Within DD-PBE0 on HSE06 geometries, Hg on Al's site in α-Al2O3 (space group R-3c) (charge +2, spin 1/2, about C1 symmetry, nucleus: O with 3 Al at 1.93 to 2.11 Å and 1 Hg at 2.05 Å, 2.68 Å from the atom with the most spin) is found to have an a_iso(¹⁷O) of -8.58 MHz, an anisotropic ¹⁷O hyperfine coupling constant b (A∥ = a + 2b) of -12.5 MHz, a C_Q(¹⁷O) of -9.91 MHz and a spin density integrated over the atom's Voronoi cell of 0.067 electrons. The (Nb_Hf + V_O) complex in m-HfO2 (charge -2, spin 1/2, on the O site with 4 Hf at a mean 2.20 Å, about C1 symmetry, nucleus: O with 3 Hf at 2.03 to 2.15 Å, 3.5 Å from the atom with the most spin) was studied in HSE06, where its a_iso(¹⁷O) equals -7.90 MHz, its anisotropic ¹⁷O hyperfine coupling constant b (A∥ = a + 2b) equals -2.96 MHz, its C_Q(¹⁷O) equals 0.97 MHz, its EFG asymmetry parameter η equals 0.88, its spin density integrated over the atom's Voronoi cell equals 0.028 electrons and its s-orbital spin population in the atom's PAW sphere equals 0.001 electrons. The (Ca_Y + Ge_Y) complex in bixbyite Y2O3 (charge +2, spin 1, on the Y site with 6 O at a mean 2.28 Å and the Y site with 6 O at a mean 2.28 Å, about C1 symmetry, nucleus: O with 4 Y at 2.20 to 2.36 Å, 2.76 Å from the atom with the most spin) was studied in DD-PBE0 on HSE06 geometries, where its a_iso(¹⁷O) equals -6.68 MHz, its anisotropic ¹⁷O hyperfine coupling constant b (A∥ = a + 2b) equals -5.34 MHz, its C_Q(¹⁷O) equals 0.93 MHz and its spin density integrated over the atom's Voronoi cell equals 0.059 electrons. Within r²SCAN on HSE06 geometries, the (Ga_Hf + Ga_Hf) complex in ordered Hf0.5Zr0.5O2 (space group Pc, monoclinic) (polar orthorhombic phase, Hf and Zr in alternate (001) planes, charge -1, spin 1/2, about C1 symmetry, nucleus: O with 1 Ga at 1.90 Å, 1 Zr at 2.16 Å and 1 Hf at 2.23 Å, 2.88 Å from the atom with the most spin) (remark: this charge is never the stable one; in a test radical the isotropic part was over 25% off the all-electron value) is found to have an a_iso(¹⁷O) of -7.10 MHz and an anisotropic ¹⁷O hyperfine coupling constant b (A∥ = a + 2b) of -6.22 MHz. Within r²SCAN on HSE06 geometries, the (Ti_Mg + H_i) complex in MgO (charge 0, spin 1/2, about Cs symmetry, nucleus: O with 6 Mg at 2.03 to 2.19 Å and 1 H at 2.04 Å, 3.65 Å from the atom with the most spin) (remark: in a test radical the isotropic part was over 25% off the all-electron value) is found to have an a_iso(¹⁷O) of 6.75 MHz and an anisotropic ¹⁷O hyperfine coupling constant b (A∥ = a + 2b) of 1.05 MHz. Within PBEsol on HSE06 geometries, Ir_Ti in rutile (TiO2) (charge +2, spin 3/2, about D2h symmetry, nucleus: O with 3 Ti at 1.93 to 2.00 Å, 3.5 Å from the atom with the most spin, mean of 4 alike) is found to have an a_iso(¹⁷O) of -0.24 MHz, an anisotropic ¹⁷O hyperfine coupling constant b (A∥ = a + 2b) of -0.73 MHz and a spin density integrated over the atom's Voronoi cell of 0.012 electrons. Within PBEsol on HSE06 geometries, the (F_O + O_N) complex in sinoite (Si2N2O) (charge +1, spin 1/2, about C1 symmetry, nucleus: O with 3 Si at 1.72 to 1.86 Å, part of the defect, 1.86 Å from the atom with the most spin) (remark: this charge is never the stable one) is found to have an a_iso(¹⁷O) of -168 MHz, an anisotropic ¹⁷O hyperfine coupling constant b (A∥ = a + 2b) of -12.7 MHz, a C_Q(¹⁷O) of 5.66 MHz and a spin density integrated over the atom's Voronoi cell of 0.108 electrons. Within DD-PBE0 on HSE06 geometries, Pt_Zn in ZnO (charge -1, spin 1/2, about Cs symmetry, nucleus: O with 3 Zn at 1.95 Å and 1 Pt at 2.29 Å, 2.29 Å from the atom with the most spin) is found to have an a_iso(¹⁷O) of -108 MHz, an anisotropic ¹⁷O hyperfine coupling constant b (A∥ = a + 2b) of -21.8 MHz, a C_Q(¹⁷O) of -2.13 MHz and a spin density integrated over the atom's Voronoi cell of 0.136 electrons.